First-principles data

B20 CoSi (P213), +1.6% biaxial strain in the (111) plane by PET-OMat-S+D3(BJ) (machine-learned potential) => lowest zone-center optical phonon frequency (negative if imaginary) 186.5 cm^-1
hcp gold (P6₃/mmc) by LAK => computed band gap E_g 0.00 eV [measured: Au (Fm-3m): band gap 0 eV (a metal, no gap)]